Q: What does RPBE on r²SCAN geometries give for the recoil ejection of WCl from the surface of initially bare W(110), then modified (added Cl: 7.1 per nm²) (kick along the outward normal to the group WCl as a whole with ligands that it shared with its neighbours, which has 10 W-W, 1 W-Cl and 2 Cl-W bonds to the surface and whose W lies 1.93 Å below the highest atom, 0.85 nm² cell at 0 K) (remark: the same calculation in r2SCAN missed its lab check on differences between elements' cohesive energies)?
A: The ΔE for removal of neutral WCl to infinity (all atoms frozen) is 9.16 eV.

Q: What does r²SCAN+rVV10 on r²SCAN geometries give for the recoil ejection of HfCl2 from the surface of initially bare monoclinic HfO2(-111), then modified (O replaced by 2 Cl: 5.3 per nm²) (kick along the outward normal to the group HfCl2 as a whole with ligands that it shared with its neighbours, which has 4 Hf-O and 2 Cl-Hf bonds to the surface and whose Hf lies 5.73 Å below the highest atom, 1.31 nm² cell at 0 K) (remark: not checked against measurements)?
A: The ΔE for removal of neutral HfCl<sub>2</sub> to infinity (all atoms frozen) is 18.86 eV.

Q: What does r²SCAN+rVV10 on r²SCAN geometries give for the recoil ejection of H from the surface of clean Si(100)-p(2×2) buckled-dimer surface after addition of 8.5 H atoms per nm² (outermost H coordinated to 1 Si of the surface, kicked straight out along the normal, lateral cell area 1.18 nm², 0 K) (remark: the same calculation in r2SCAN missed its lab check on differences between elements' cohesive energies)?
A: The energy to remove a neutral H atom to infinity without relaxation is 3.52 eV.

Q: What does r²SCAN+rVV10 on r²SCAN geometries give for the recoil ejection of O from the surface of fluorinated α-Al2O3(0001), with 15.3 bridging F per nm², then modified (O replaced by 2 F: 0.7 per nm²) (primary knock-on atom O, 4.54 Å deeper than the outermost atom, 3 O–Al bonds to the slab, directed along the normal toward vacuum, 1.37 nm² cell, 0 K) (remark: not checked against measurements)?
A: The energy to remove a neutral O atom to infinity without relaxation is 10.38 eV.